With r2SCAN meta-GGA, we obtain for CoNi2PdN (P4/mmm) (remark: metallic, and in good metals electrons carry most of the heat) a Pugh's ductility index (B/G) of 2.72, a longitudinal sound velocity of 5.97 km s⁻¹, a transverse speed of sound of 2.96 km s⁻¹, a vm of 3.32 km s⁻¹, a Debye temperature (ΘD) of 448 K and a κL,min of 1.4 W/mK. With r2SCAN meta-GGA, we obtain for the chromium aluminum silicide Cr₄Al₁₃Si₄ (F4̄3m, No. 216) (remark: metallic, and in good metals electrons carry most of the heat) a Pugh's ductility index (B/G) of 1.50, a longitudinal sound velocity of 8.08 km s⁻¹, a transverse speed of sound of 4.80 km s⁻¹, a vm of 5.31 km s⁻¹, a Debye temperature (ΘD) of 639 K and a κL,min of 1.6 W/mK. With r2SCAN+rVV10, we obtain for the calcium bismuth oxide Ca₆Bi₃O₂ (I4/mmm, No. 139) (remark: metallic, and in good metals electrons carry most of the heat) a Pugh's ductility index (B/G) of 2.29, a longitudinal sound velocity of 3.86 km s⁻¹, a transverse speed of sound of 2.03 km s⁻¹, a vm of 2.27 km s⁻¹, a Debye temperature (ΘD) of 228 K and a κL,min of 0.50 W/mK. Calculations on huntite-type dysprosium aluminoborate with r2SCAN meta-GGA yield a Pugh's ductility index (B/G) of 2.26, a longitudinal sound velocity of 8.62 km s⁻¹, a transverse speed of sound of 4.55 km s⁻¹, a vm of 5.08 km s⁻¹, a Debye temperature (ΘD) of 728 K and a κL,min of 2.3 W/mK.